Calculated properties

rev-vdW-DF2 gives an I_{S} center in Ge1 S1 Sb2 Te3 (R3m, #160) (site fraction 1/4) an a-axis lattice constant of 4.251 Å, a c of 40.10 Å, an avg. dopant–NN distance (6 neighbors) of 3.158 Å and a change in average atomic volume of 3.604 %.
DFT (PBEsol) predicts that Al1 As3 Ga2 (Imm2, #44) has an a-axis lattice constant of 4.025 Å, a b of 12.07 Å, a c of 5.684 Å, a mass per unit volume of 4.705 g/cm³, a nearest-neighbor distance averaged over all atoms of 2.461 Å and a shortest interatomic distance of 2.458 Å.
DFT (PBEsol) predicts that ordered In0.6Ga0.4N (Cm, #8) has an a-axis lattice constant of 11.27 Å, a b of 3.373 Å, a c of 8.301 Å, a mass per unit volume of 6.704 g/cm³, a nearest-neighbor distance averaged over all atoms of 2.007 Å and a cell angle beta (conventional cell) of 119.6 deg.
DFT (PBE) gives ordered ZnSe0.5Te0.5 (R3m, #160) an a-axis lattice constant of 4.221 Å and a c of 20.65 Å.